Calculated properties

Task: estimate the r2SCAN meta-GGA result for YO (space group Fddd).
Answer: reflectivity at 450 nm 17 %, reflectivity at 550 nm 32 %, reflectivity at 633 nm 44 % and reflectivity at 650 nm 46 %

Task: estimate the r2SCAN meta-GGA result for V9Cu (space group Cmmm).
Answer: number of 3d electrons per vanadium atom in filled states 4.0, normalized first moment of the occupied V 3d projected density of states about EF -1.38 eV, number of 3d electrons per copper atom in filled states 9.7 and normalized first moment of the occupied Cu 3d projected density of states about EF -3.42 eV